DFT results

Task: estimate the DFT (PBEsol) result for the (11-20) TiCrAlC surface (P-6m2, hexagonal) (5.8 Å film).
Answer: density of states within about 0.2 eV of the Fermi energy 0.697 states/eV per atom

Q: What does MVS give for the (110) YbPb surface (P4/mmm, tetragonal) (7.5 Å film) (remark: doubtful)?
A: The density of states within about 0.2 eV of the Fermi energy is 0.612 states/eV per atom.

Q: What does r2SCAN meta-GGA give for the (110) Ba4CaAg surface (P4/mmm, tetragonal) (8.7 Å film)?
A: The density of states within about 0.2 eV of the Fermi energy is 1.384 states/eV per atom.

Q: What does DFT (PBEsol) give for BaGa (I4/mmm)?
A: The density of states within about 0.2 eV of the Fermi energy is 0.778 states/eV per atom.